formula  space group  case  method  result
Zr2SbSe5I  No. 12  -  HSE06  calculated direct band gap 1.09 eV
AcSnN  No. 14  -  r2SCAN+rVV10  ΔHf -0.89 eV atom⁻¹
Mg3PoSe2  No. 36  -  r2SCAN+rVV10  total magnetic moment per atom 0.00 μB/atom
K2Ga3Te4  No. 12  -  r2SCAN  average volume per atom 34.5 Å³/atom
Ni4SnAsP2  No. 31  -  r2SCAN  mass per unit volume 7.34 g/cm^3; formation energy ΔEcp relative to the most competing phases 19 meV atom⁻¹; cohesive energy 4.33 eV atom⁻¹; D(EF) 0.35 per eV per atom
AlNbCl8  No. 63  -  r2SCAN+rVV10  mass per unit volume 2.52 g/cm^3; formation energy ΔEcp relative to the most competing phases 20 meV atom⁻¹; cohesive energy 3.77 eV atom⁻¹
Li2Mn2AlP3  No. 44  -  r2SCAN+rVV10  average volume per atom 17.2 Å³/atom
CsMnCl4  R-3  element: Mn  PBEsol+U+V  mean U_LR 6.10 eV; average intersite interaction V with the ligands from linear-response theory 0.33 eV; d character of the VBM (PBEsol+U+V) 0.0 %
SrRuPO5  C2/c  -  a learned potential, which relaxed it where DFT didn't  average atomic volume at the MLIP-relaxed geometry 12.01 Å³/atom; formation energy of the structure optimised solely with a machine-learnt potential -2.339 eV atom⁻¹; energy above the hull after geometry optimization with a machine-learning force field alone 137 meV atom⁻¹
Cs2CaCl4  No. 55  -  r2SCAN+rVV10  total magnetic moment per atom 0.00 μB/atom
Gd2CBr  P63/mmc  -  r2SCAN  bulk modulus K 72 GPa
BaHfF6  No. 67  -  HSE06  calculated direct band gap 9.55 eV